α-cristobalite SiO2(101) with 4.9 single silanols per nm², etch step (*NH)SiF3 + HCl(g) → *NH2 + SiClF3(g) (HCl breaking the last Si-N back bond), 1.63 nm² cell
functional: r2SCAN+rVV10
remark: the reference surface relaxed to a lower form; the saddle covers only a later part of the step; charges from the smooth valence density
Bader charge of the reacting N atom at the transition state: -1.64 e
Bader charge of the reacting Si atom at the transition state: 3.19 e
Bader charge of the reacting Cl atom at the transition state: -0.74 e
Bader charge of the reacting H atom at the transition state: 0.48 e

otherwise bare AlN(000$\bar{1}$) with a 2x2 array of Al adatoms, reaction AlCl3(g) → AlCl2* + Cl* (dissociative adsorption; AlCl2 goes to the N rest atom and Cl to the Al adatom) at an adatom and the nearest rest atom (bare Al and bare N), 1.00 nm² cell
functional: r2SCAN+rVV10
remark: charges from the smooth valence density
Bader charge of the reacting N atom at the transition state: -2.40 e
Bader charge of the reacting Cl atom at the transition state: -0.83 e